Calculated properties

r²SCAN gives an In atom (neighbours O at 2.10, 2.11, 2.12, 2.14 and 2.23 Å; nearest metal Ga at 2.94 Å; 2.54 Å from the defect) at an O vacancy (charge +1; the missing O was bonded to 2 In, 1 Ga and 1 Zn; nearest metals Ga at 1.7 Å, Zn at 2.0 Å, In at 2.5 Å, In at 2.9 Å and Ga at 3.2 Å) in amorphous InGaZnO4 of low density (5.53 g/cm³) (remark: not checked against measurements; a learned potential made the glass; this method's Ga and In couplings were 30 to 70% too small in two measured radicals; the isotropic part lacks core polarization; this form is never the stable one in HSE06) an isotropic part of the ¹¹⁵In hyperfine tensor of 104 MHz, a smallest-magnitude eigenvalue of the In-115 hyperfine matrix of 95.0 MHz, a ¹¹⁵In HFCC (intermediate-magnitude principal component) of 96.0 MHz and a ¹¹⁵In hyperfine interaction along the principal axis of strongest coupling of 120 MHz.